Computed values

| Formula | Symmetry | Case | Method | Remark | Result |
|---|---|---|---|---|---|
| YAg2Al2 | Fmmm | - | r2SCAN | - | density of electronic states g(E) within roughly 0.4 eV on either side of the Fermi level 0.454 states/eV per atom |
| Ba5Ga5Sn | P-6m2 | Sr on the Ba site (SrBa) (14-fold site), 1/15 substitution | PBEsol | - | density of electronic states g(E) within roughly 0.4 eV on either side of the Fermi level 0.438 states/eV per atom |
| MgYNi4 | F-43m | - | r2SCAN+rVV10 | - | density of electronic states g(E) within roughly 0.4 eV on either side of the Fermi level 0.789 states/eV per atom |
| PdAu2In | P4/mmm | Ni on the Au site (NiAu), 1/16 substitution | HSE06 | - | density of electronic states g(E) within roughly 0.4 eV on either side of the Fermi level 0.335 states/eV per atom |
| ordered W0.2Mo0.8N | P-6m2 | O on the N site (ON) (site 3 of 3), 1/20 substitution | LDA | - | density of electronic states g(E) within roughly 0.4 eV on either side of the Fermi level 0.534 states/eV per atom |
| MnPd5Ga | P4/mmm | Ni on the Pd site (NiPd) (12-fold site), 1/20 substitution | r2SCAN | - | density of electronic states g(E) within roughly 0.4 eV on either side of the Fermi level 0.588 states/eV per atom; spin polarization P close to the Fermi level -22.50 %; total magnetic moment per cell 18.4 Bohr magnetons; largest local magnetic moment (spin contribution) 4.072 Bohr magnetons |
| Mg3Ni2O6 | I4/mmm | - | BEEF-vdW | - | density of electronic states g(E) within roughly 0.4 eV on either side of the Fermi level 0.287 states/eV per atom; spin polarization P close to the Fermi level 23.83 %; largest local magnetic moment (spin contribution) 0.589 Bohr magnetons |
| Fe3Sn2Ge | P6/mmm | As substituting for Ge, 1 in 6 | SCAN+rVV10 | not the ground state | density of electronic states g(E) within roughly 0.4 eV on either side of the Fermi level 0.528 states/eV per atom; spin polarization P close to the Fermi level -10.26 %; total magnetic moment per cell 44.2 Bohr magnetons; largest local magnetic moment (spin contribution) 2.605 Bohr magnetons |
| In2Sn2BiSb | Pm | - | r2SCAN | - | density of electronic states g(E) within roughly 0.4 eV on either side of the Fermi level 0.400 states/eV per atom; ΔE_mix vs. P3m1 InSnSb and P3m1 InSnBi 2.581 meV per atom |
| CaPdIn5 | P4/mmm | neutral In-on-Ca antisite, 28-atom cell | r2SCAN+SOC | - | density of electronic states g(E) within roughly 0.4 eV on either side of the Fermi level 0.368 states/eV per atom |
| LaInAl | Pnma | neutral vacancy on the Al sublattice (VAl), 24 atoms/cell | HSE06 | - | density of electronic states g(E) within roughly 0.4 eV on either side of the Fermi level 0.571 states/eV per atom |
| Ti2NAs | R3m | neutral vacancy on the As sublattice (VAs), 28 atoms/cell | HSE06 | - | density of electronic states g(E) within roughly 0.4 eV on either side of the Fermi level 0.316 states/eV per atom |
| TiAl2 | Cmmm | Co on the Al site (CoAl) (site 3 of 3), 1/24 substitution | MS-PBEl | - | density of electronic states g(E) within roughly 0.4 eV on either side of the Fermi level 0.530 states/eV per atom |
| Sr2Rh2GeSi | P4mm | neutral Rh vacancy, 24-atom cell | HSE06 | - | density of electronic states g(E) within roughly 0.4 eV on either side of the Fermi level 0.484 states/eV per atom |
| SrZn5 | P6/mmm | Al substituting for Zn (6-fold site), 1 in 30 | HSEsol | - | density of electronic states g(E) within roughly 0.4 eV on either side of the Fermi level 0.314 states/eV per atom |
| Ta4MoSi3C8 | P3m1 | N on the C site (NC) (site 4 of 8), 1/24 substitution | HSE06 | - | density of electronic states g(E) within roughly 0.4 eV on either side of the Fermi level 0.347 states/eV per atom |
| Sc4As3Te | Cmmm | Zr on the Sc site (ZrSc) (next to 5 As and 1 Te), 1/16 substitution | PBEsol | - | density of electronic states g(E) within roughly 0.4 eV on either side of the Fermi level 0.327 states/eV per atom |
| TiO | P-62m | - | r2SCAN+rVV10 | - | density of electronic states g(E) within roughly 0.4 eV on either side of the Fermi level 0.177 states/eV per atom |
| Rh3NiAl6 | P3m1 | - | PBEsol | - | density of electronic states g(E) within roughly 0.4 eV on either side of the Fermi level 0.469 states/eV per atom |
| TiFe2Zn20 | Fd-3m | - | HSE06 | - | density of electronic states g(E) within roughly 0.4 eV on either side of the Fermi level 0.261 states/eV per atom |
| YAlI | C2/m | - | GAM | - | density of electronic states g(E) within roughly 0.4 eV on either side of the Fermi level 0.357 states/eV per atom |
| MoRu2Ni | P4/mmm | - | HSE06 | - | density of electronic states g(E) within roughly 0.4 eV on either side of the Fermi level 0.469 states/eV per atom |
| Ge5Te6 | C2/m | - | PBEsol | - | density of electronic states g(E) within roughly 0.4 eV on either side of the Fermi level 0.481 states/eV per atom |
| TiMo5IrAg | Pmm2 | neutral vacancy on the Ag sublattice (VAg), 32 atoms/cell | r2SCAN | - | density of electronic states g(E) within roughly 0.4 eV on either side of the Fermi level 0.920 states/eV per atom |